Simulation summary

Compound & Space group & Theory & Remark & Result \\
\hline
spinel ZnGa$_2$O$_4$ & Fd$\bar{3}$m & PET-OMAD-S (machine-learned potential) & - & volume 10.4 Å³/atom \\
Fe3 In1 & P6$_3$/mmc & MS-PBEl & doubtful: it includes the strain energy of another functional's geometry & energy of formation 0.05 eV/atom \\